DFT results

crystal  space group  method  volume per atom [Å³ per atom]
gamma-titanium aluminide  P4/mmm  SCAN  16